Task: estimate the r²SCAN+rVV10 result for the band of the O-C stretch of CH3 bonded to O (mixed with the Si-O stretch of O bonded to C and Si; 3 modes per cell) at the reacting site after the step O-H* + Si(nPr)(OMe)3 → O-Si(OMe)3* + C3H8 on Q³ α-cristobalite SiO2(101) surface (4.9 SiOH nm⁻²) (slab model with a cell area of 1.6 nm²) (remark: the product may have lower forms).
Answer: mean length of the stretching bonds 1.435 Å, Cartesian force constant between the bond's two atoms (along the bond) 19.8 eV/Å² and share of the named motion in the band 64 %